According to DFT-HSE06, Ti_Al–H_i in wurtzite AlN (q = -1, S = 1/2, approximate Cs symmetry) has a total spin population on the Al atoms of 0.04 electrons, a total spin population on the H atoms of 0.04 electrons, a total spin population on the N atoms of 0.08 electrons and a total spin population on the Ti atoms of 0.84 electrons.

At the DFT-HSE06 level, Si_Al–H_i in theta-Al2O3 (S = 1/2 center of charge +1 and roughly C1 symmetry, on the Al site coordinated by 4 O at 1.77 Å on average) (remark: this charge is never the stable one) shows a total spin population on the Al atoms of 0.05 electrons, a total spin population on the H atoms of 0.47 electrons, a total spin population on the O atoms of 0.43 electrons and a total spin population on the Si atoms of 0.05 electrons.